Simulation summary

DyMg5CuAg3 (space group R3m) / r²SCAN / ρ_calc 5.76 g/cm3 / energy relative to competing phases 32 meV atom⁻¹ / total DOS at the Fermi energy 0.32 per eV per atom
Cs5GeP3 (space group P-62m) / r²SCAN / ρ_calc 3.44 g/cm3 / energy relative to competing phases 84 meV atom⁻¹ / crystal binding energy relative to isolated atoms 2.35 eV per atom
Ti2Al (space group I4/mmm) / r²SCAN / spin polarization of the current (negative for minority spin) 0.0 % / minimum plasma energy ħω_p over all directions 1.68 eV / largest principal value of the plasma frequency tensor 4.28 eV / ρλ 15.7 10⁻¹⁶ Ω m² / resistivity scaling figure of merit ρλ (best axis) 11.2 10⁻¹⁶ Ω m² / worst-axis ρλ product 76.2 10⁻¹⁶ Ω m²
K2CdI4 (space group P2_1) / r²SCAN / computed energy band gap 3.47 eV
KPbLaF6 (space group P-6) / r2SCAN, static, by perturbation theory / static powder d_eff 0.25 pm/V / maximum static SHG coefficient for parallel polarizations 0.36 pm/V
Al2SnSb2 (space group Pnma) / HSE06+D3 / cell volume per atom 29.3 A^3/atom
TmTl6 (space group Fm-3m) / PBEsol / fully quasi-harmonic average linear thermal expansivity at 300 K using the PBEsol functional 23.2 10⁻⁶/K / PBEsol percentage of the other modes' thermal expansion cancelled at 300 K by phonons that stiffen on expansion 5 % / adiabatic temperature rise per unit pressure at 300 K (PBEsol) 12.1 K/GPa
Zr3Si2 (space group P4/mbm) / a learned potential, quasi-harmonic to first order, on a structure that the potential relaxed and DFT didn't / thermal expansion coefficient along the c axis at 300 K from a machine-learned potential 8.5 10⁻⁶/K